Simulation summary

| Compound | Space group | Case | Theory | Remark | Result |
|---|---|---|---|---|---|
| Ca2Ag8BiSb | P-4m2 | - | PBEsol | - | bulk elastic modulus 82 GPa |
| lanthanum yttrium oxide | Pm-3m | - | HSE06 | - | D_calc 5.845 g cm⁻³; average nearest-neighbor distance ⟨dNN⟩ 2.317 Å; length of lattice vector a 4.279 Å; mean distance between the yttrium site and the 6 closest atoms 2.140 Å |
| C12H12Cl4N2Ni | P-1 | using the C12H12Cl4N2Pd cell parameters | rev-vdW-DF2 | - | calculated lowest direct band-gap energy E_dir 0.602 eV |
| HgCdSeTe | P-4m2 | - | PBEsol | - | second-order elastic constant C44 20.24 GPa; Poisson's ratio (Voigt–Reuss–Hill average) 0.362; aggregate compressional wave velocity VP 3.079 km/s; polycrystalline shear wave velocity 1.430 km/s; θD from the mean sound velocity 151.9 K |
| zinc diphosphide | R3m | +1% (11-20) biaxial strain | BEEF-vdW | - | density of electronic states g(E) within roughly 0.2 eV on either side of the Fermi level 0.359 states/eV per atom; mean carrier speed at the Fermi energy 8.609 10⁵ m/s |
| MgMnIrPt | F-43m | - | HSEsol | not the ground state | calculated E_gap 0.00 eV |
| InGa2AlAs4 | I-4 | - | TASK | - | electron effective mass 0.10 m_e |
| Sc2S | P63mc | at 3 GPa | r2SCAN | - | V/N 20.0 Å³/atom |
| TiWS2Se2 | P-3m1 | - | rVV10 | without LO-TO splitting | maximum zone-center phonon frequency (no LO-TO splitting) 383 cm-1 |
| NaCoC4O4 | I-4m2 | - | BEEF-vdW | - | electron effective mass 1.99 m_e |
| InAl5P6 | C222 | - | GFN1-xTB (tight binding) | - | G_Hill 33.76 GPa; VRH-averaged elastic modulus E 87.19 GPa; Poisson's ratio (Voigt–Reuss–Hill average) 0.291; empirically predicted hardness HV 5.097 GPa; aggregate compressional wave velocity VP 6.514 km/s; polycrystalline shear wave velocity 3.534 km/s |
| barium iron tantalate | P4/mmm | - | r2SCAN | not the ground state | length of lattice vector a 4.025 Å; length of lattice vector c 8.322 Å; D_calc 7.484 g cm⁻³; average nearest-neighbor distance ⟨dNN⟩ 2.148 Å; smallest first-neighbour distance of iron 2.012 Å; longest Fe–X distance (X = first-shell neighbor) 2.196 Å |